{"compound": "bare W(110)", "system": "reaction AcOH → C2H3O2* + H* (by C-H scission; AcOH = acetic acid), 1.13 nm² cell, gas at 10 Pa", "method": "transition-state theory on r2SCAN+rVV10", "remark": "this method missed its lab check on sticking probabilities; the adsorbed molecule has a nearly broken bond", "base-10 logarithm of the Arrhenius A factor for reaction from the adsorbed precursor state in s⁻¹ at 250 °C": 12.9, "log10[k(250 °C)/s⁻¹] for the adsorbed precursor state reacting": 6.1}
{"compound": "bare (0001) face of cobalt", "system": "reaction [C5H14NSi]* + Hf(NMe2)4 → NMe2* + [C5H14NSi]Hf(NMe2)3* (Hf(NMe2)4 = tetrakis(dimethylamido)hafnium) at a full inhibitor layer of (dimethylamino)trimethylsilane (bound by SiMe3(NMe2) → SiC5H14N* + ½ H2; 2.0 per nm²), 1.47 nm² supercell, gas pressure 10 Pa", "method": "transition-state theory on r2SCAN+rVV10", "remark": "not checked against measurements; a structure isn't fully relaxed; from a constrained structure, not a true saddle; with estimated vibrations", "base-10 logarithm of the Arrhenius A factor for reaction from the adsorbed precursor state in s⁻¹ at 250 °C": 9.9, "log10[k(250 °C)/s⁻¹] for the adsorbed precursor state reacting": -12.8}
{"compound": "a-SiO2 with a surface OH coverage of 4.1 per nm²", "system": "reaction O-[C6H15Si]* + HfCp(NMe2)3 → O-Hf(C5H5)(NMe2)2* + [C6H15Si]NMe2 (HfCp(NMe2)3 = (cyclopentadienyl)tris(dimethylamido)hafnium) at a full inhibitor layer of butyl(dimethylamino)dimethylsilane (bound by SiMe2(nBu)(NMe2) + H* → SiC6H15* + C2H7N; 2.1 per nm²), 1.45 nm² supercell, gas pressure 10 Pa", "method": "transition-state theory on r2SCAN+rVV10", "remark": "not checked against measurements; a higher saddle may lie on the way; from a constrained structure, not a true saddle; one patch of a glass that a learned potential made; the slab has a lower form; with estimated vibrations", "base-10 logarithm of the Arrhenius A factor for reaction from the adsorbed precursor state in s⁻¹ at 250 °C": 10.9, "log10[k(250 °C)/s⁻¹] for the adsorbed precursor state reacting": -18.1}
{"compound": "bare Mo(110)", "system": "reaction MoO2Cl2 → MoOCl2* + O* at a full inhibitor layer of butanal (bound by butanal → C4H7O* + ½ H2; 5.9 per nm²), 1.54 nm² cell, gas at 10 Pa", "method": "transition-state theory on r2SCAN+rVV10", "remark": "not checked against measurements; from a constrained structure, not a true saddle; the adsorbed precursor is ionized, so this holds only at about one per cell; the rate leaves out the wait in a deeper state, so may be far too fast; the top may be a constrained point on the way into the layer; with estimated vibrations", "base-10 logarithm of the Arrhenius A factor for reaction from the adsorbed precursor state in s⁻¹ at 400 °C": 11.8, "log10[k(400 °C)/s⁻¹] for the adsorbed precursor state reacting": 2.6}